First-principles data

Within HSE06, dibarium stannate (P2₁/m) is found to have an ω_max(Γ) of the simulation cell of 688.5 cm-1.

Ta₂Pt (P4/nmm) was studied in PET-OMat-S (machine-learned potential), where its ω_max(Γ) of the simulation cell equals 171.5 cm-1.

AuAlSe₂ (Pccm) was studied in vdW-DF3-opt1, where its ω_max(Γ) of the simulation cell equals 426.4 cm-1.

Sc₂HfIn (P4/mmm) was studied in MACE-MPA-0 (machine-learned potential), where its ω_max(Γ) of the simulation cell equals 214.8 cm-1.

In₄NSb₃ (Pmm2) was studied in PET-OMAD-S (machine-learned potential), where its ω_max(Γ) of the simulation cell equals 470.1 cm-1.

Within r2SCAN+D3(BJ), Si₂Sb₂TeSe₅ (P1) is found to have an ω_max(Γ) of the simulation cell of 536.5 cm-1 and a mixing energy relative to SiSbTe₃ and SiSbSe₃ in the R3̄ structure of 3.683 meV atom⁻¹.

Within r²SCAN, Li4Sr3Sn2N6 (C2/m) is found to have an ω_max(Γ) of the simulation cell of 706.9 cm-1.

perovskite strontium ferrate(IV) was studied in PET-OMat-S (machine-learned potential), where its ω_max(Γ) of the simulation cell equals 522.1 cm-1.